When the Si_B–C_N complex in boron nitride (BN) (F-43m) (charge +1, spin 1/2, about C3v symmetry, nucleus: B with 3 N at 1.56 to 1.58 Å and 1 C at 1.57 Å, 1.57 Å from the atom with the most spin, mean of 3 alike) is calculated with DFT-HSE06 (remark: probably depends on the cell's size; in a test radical the isotropic part was over 25% off the all-electron value), the boron-11 hyperfine tensor eigenvalue closest to zero is -8.36 MHz, the intermediate-magnitude principal value of the ¹¹B hyperfine tensor is -13.7 MHz, the largest-magnitude principal value of the ¹¹B hyperfine tensor is -15.5 MHz and the core-polarization correction to the ¹¹B Fermi-contact hyperfine coupling is -0.85 MHz.